Within PET-OMAD-S (machine-learned potential), Au4Pb (I4/m) is found to have an elastic stiffness constant C44 of 43.87 GPa, a Poisson's ratio from the Hill-averaged bulk and shear moduli of 0.419, an isotropic aggregate V_P of 2.794 km/s, a S-wave velocity of the polycrystalline material of 1.042 km/s and a Debye temperature from elastic constants of 131.2 K.
Within SevenNet-0 (machine-learned potential), Mg2LaSbO6 (R3) is found to have an elastic stiffness constant C44 of 55.22 GPa, a Poisson's ratio from the Hill-averaged bulk and shear moduli of 0.294, an isotropic aggregate V_P of 6.031 km/s, a S-wave velocity of the polycrystalline material of 3.259 km/s and a Debye temperature from elastic constants of 464.2 K.
NaSrSbCl6 (P312) (on the lattice of NaCaSbCl6) was studied in MACE-MPA-0+D3(BJ) (machine-learned potential), where its elastic stiffness constant C44 equals 12.32 GPa, its Poisson's ratio from the Hill-averaged bulk and shear moduli equals 0.343, its isotropic aggregate V_P equals 3.631 km/s, its S-wave velocity of the polycrystalline material equals 1.774 km/s and its Debye temperature from elastic constants equals 196.4 K.
MgCdHg2Se4 (R3m) was studied in PET-MAD-S 1.6+D3(BJ) (machine-learned potential), where its elastic stiffness constant C44 equals 12.28 GPa, its Poisson's ratio from the Hill-averaged bulk and shear moduli equals 0.372, its isotropic aggregate V_P equals 3.285 km/s, its S-wave velocity of the polycrystalline material equals 1.482 km/s and its Debye temperature from elastic constants equals 163.5 K.
Ta5WMo4 (P4/mmm) was studied in MACE-MPA-0 (machine-learned potential), where its elastic stiffness constant C44 equals 53.17 GPa, its Poisson's ratio from the Hill-averaged bulk and shear moduli equals 0.367, its isotropic aggregate V_P equals 5.156 km/s, its S-wave velocity of the polycrystalline material equals 2.360 km/s and its Debye temperature from elastic constants equals 308.4 K.
Within DFT-PBEsol, CdPtSn (F-43m) is found to have an elastic stiffness constant C44 of 27.53 GPa, a Poisson's ratio from the Hill-averaged bulk and shear moduli of 0.390, an isotropic aggregate V_P of 3.597 km/s, a S-wave velocity of the polycrystalline material of 1.529 km/s and a Debye temperature from elastic constants of 185.6 K.
Within DFT-PBEsol, Sr2CuGe (R3m) (remark: doubtful: differences from other cells or methods may come from unequal k-meshes, smearings or other settings) is found to have an elastic stiffness constant C44 of 4.02 GPa.
HfCoC2 (P4/nmm) was studied in MACE-MPA-0 (machine-learned potential), where its elastic stiffness constant C44 equals 21.54 GPa and its Poisson's ratio from the Hill-averaged bulk and shear moduli equals 0.378.
YRu3AlP (P-6m2) was studied in PET-OMat-S (machine-learned potential), where its elastic stiffness constant C44 equals 86.14 GPa, its Poisson's ratio from the Hill-averaged bulk and shear moduli equals 0.377, its isotropic aggregate V_P equals 5.418 km/s, its S-wave velocity of the polycrystalline material equals 2.407 km/s and its Debye temperature from elastic constants equals 318.4 K.
Within DFT-r2SCAN, Ga4As3Sb (P-4m2) (in the In4As3Sb lattice) is found to have an elastic stiffness constant C44 of 30.58 GPa, a Poisson's ratio from the Hill-averaged bulk and shear moduli of 0.000, an isotropic aggregate V_P of 3.628 km/s, a S-wave velocity of the polycrystalline material of 2.565 km/s and a Debye temperature from elastic constants of 266.1 K.
Within PET-OMat-S+D3(BJ) (machine-learned potential), Li6AsSb (P-6m2) is found to have an elastic stiffness constant C44 of 21.21 GPa, a Poisson's ratio from the Hill-averaged bulk and shear moduli of 0.153, an isotropic aggregate V_P of 5.114 km/s, a S-wave velocity of the polycrystalline material of 3.272 km/s and a Debye temperature from elastic constants of 420.4 K.
Within MACE-MPA-0 (machine-learned potential), BaLuCuCoO5 (P4mm) is found to have an elastic stiffness constant C44 of 36.73 GPa, a Poisson's ratio from the Hill-averaged bulk and shear moduli of 0.294, an isotropic aggregate V_P of 4.839 km/s, a S-wave velocity of the polycrystalline material of 2.614 km/s and a Debye temperature from elastic constants of 368.6 K.
PdCoPt2 (P4/mmm) was studied in EAM (force field), where its elastic stiffness constant C44 equals 104.5 GPa, its Poisson's ratio from the Hill-averaged bulk and shear moduli equals 0.371, its isotropic aggregate V_P equals 4.737 km/s, its S-wave velocity of the polycrystalline material equals 2.146 km/s and its Debye temperature from elastic constants equals 299.8 K.
GaAs (P6_3/mmc) (in the AlAs lattice) was studied in GFN1-xTB (tight binding) (remark: doubtful: it relaxed to a cell whose proportions differ from the given one's by over 8%), where its elastic stiffness constant C44 equals 44.18 GPa, its Poisson's ratio from the Hill-averaged bulk and shear moduli equals 0.389, its isotropic aggregate V_P equals 4.931 km/s, its S-wave velocity of the polycrystalline material equals 2.105 km/s and its Debye temperature from elastic constants equals 277.0 K. Measurements on unstrained GaAs (F-43m) find a Poisson's ratio of 0.24, a longitudinal speed of sound of 5.24 km/s and a transverse speed of sound of 3.35 km/s (300 K). Measurements on unstrained GaAs (cubic, F-43m) find a Debye temperature of 344 K.
Within PET-MAD-S 1.6 (machine-learned potential), Zr2Au4Cd3 (P-3m1) is found to have an elastic stiffness constant C44 of 18.38 GPa, a Poisson's ratio from the Hill-averaged bulk and shear moduli of 0.402, an isotropic aggregate V_P of 3.303 km/s, a S-wave velocity of the polycrystalline material of 1.340 km/s and a Debye temperature from elastic constants of 167.9 K.
TiMn2In (P4/mmm) was studied in MACE-MPA-0 (machine-learned potential), where its elastic stiffness constant C44 equals 96.09 GPa, its Poisson's ratio from the Hill-averaged bulk and shear moduli equals 0.275, its isotropic aggregate V_P equals 4.788 km/s, its S-wave velocity of the polycrystalline material equals 2.668 km/s and its Debye temperature from elastic constants equals 353.9 K.
Ba2AgTl4Al3 (P-4m2) was studied in PET-OMat-S (machine-learned potential), where its elastic stiffness constant C44 equals 12.56 GPa, its Poisson's ratio from the Hill-averaged bulk and shear moduli equals 0.336, its isotropic aggregate V_P equals 2.679 km/s, its S-wave velocity of the polycrystalline material equals 1.332 km/s and its Debye temperature from elastic constants equals 145.6 K.
Sc4CPb2 (I4/mmm) was studied in DFT-PBEsol, where its elastic stiffness constant C44 equals 23.06 GPa, its Poisson's ratio from the Hill-averaged bulk and shear moduli equals 0.263, its isotropic aggregate V_P equals 4.530 km/s, its S-wave velocity of the polycrystalline material equals 2.570 km/s and its Debye temperature from elastic constants equals 308.2 K.
Rh2AuGe (Fm-3m) (on the lattice of Rh2CuGe) was studied in DFT-PBEsol, where its elastic stiffness constant C44 equals 37.15 GPa, its Poisson's ratio from the Hill-averaged bulk and shear moduli equals 0.456, its isotropic aggregate V_P equals 5.405 km/s, its S-wave velocity of the polycrystalline material equals 1.544 km/s and its Debye temperature from elastic constants equals 222.7 K.
Cs2SnH5F (I4mm) was studied in SevenNet-0 (machine-learned potential), where its elastic stiffness constant C44 equals 7.63 GPa, its Poisson's ratio from the Hill-averaged bulk and shear moduli equals 0.263, its isotropic aggregate V_P equals 2.463 km/s, its S-wave velocity of the polycrystalline material equals 1.396 km/s and its Debye temperature from elastic constants equals 170.2 K.
Rb2AlF6 (P-3m1) (P = 15 GPa) was studied in PET-MAD-S 1.6 (machine-learned potential), where its elastic stiffness constant C44 equals 37.79 GPa, its Poisson's ratio from the Hill-averaged bulk and shear moduli equals 0.353, its isotropic aggregate V_P equals 5.594 km/s, its S-wave velocity of the polycrystalline material equals 2.668 km/s and its Debye temperature from elastic constants equals 390.4 K.
LiPd2Sb (Fm-3m) (on the lattice of YPd2Sb) was studied in DFT-HSE06, where its elastic stiffness constant C44 equals 8.22 GPa, its Poisson's ratio from the Hill-averaged bulk and shear moduli equals 0.353, its isotropic aggregate V_P equals 2.407 km/s, its S-wave velocity of the polycrystalline material equals 1.146 km/s and its Debye temperature from elastic constants equals 143.1 K.
Within PET-OMat-S (machine-learned potential), ZrCu4Al8 (I4/mmm) is found to have an elastic stiffness constant C44 of 41.65 GPa, a Poisson's ratio from the Hill-averaged bulk and shear moduli of 0.296, an isotropic aggregate V_P of 6.068 km/s, a S-wave velocity of the polycrystalline material of 3.264 km/s and a Debye temperature from elastic constants of 441.9 K.
Within GFN1-xTB (tight binding), Ti4N3 (I4/mmm) is found to have an elastic stiffness constant C44 of 85.75 GPa, a Poisson's ratio from the Hill-averaged bulk and shear moduli of 0.349, an isotropic aggregate V_P of 7.634 km/s, a S-wave velocity of the polycrystalline material of 3.673 km/s and a Debye temperature from elastic constants of 561.4 K.